Compound, Symmetry, System, Theory, Result
Au3Sb2, Ibam, -, HSE06, E_f 0.02 eV/atom
Fe3BaO4, Cmmm, -, PBEsol, E_f -1.41 eV/atom
Ti4FeRh, P4/mmm, -, PBEsol, volume per atom 14.3 Å³ per atom
MgRh4ZnGa2, P4/mmm, P4/mmm order with 33% unlike pairs, PBEsol, volume per atom 13.5 Å³ per atom
CuAgRu6, C2/m, -, PBEsol, D_calc 11.95 g/cm^3; mean nearest-neighbour (NN) spacing 2.604 Å; unit-cell parameter a 8.651 Å; b 3.717 Å; c 7.455 Å; conventional-cell β 115.6 degrees
LiNbO3-type zinc metastannate, -, ε_biax = -0.75% in the (11-20) plane, rigid-ion Morse (force field), volume per atom 10.9 Å³ per atom
neptunium monophosphide, P6_3/mmc, -, PBEsol, unit-cell parameter a 4.032 Å; c 6.036 Å; D_calc 10.48 g/cm^3; mean nearest-neighbour (NN) spacing 2.774 Å
Li9Zn2, C2/m, -, r2SCAN, average Li-site bond length (12 nearest neighbors) 2.921 Å